Computed values

SnGe5Se12 (space group C2), +1% uniaxial strain along [100]
functional: HSE
theoretical lowest direct band-gap energy E_dir: 2.600 eV

Ca2GeS3 (space group C2/c)
functional: rSCAN
theoretical lowest direct band-gap energy E_dir: 2.564 eV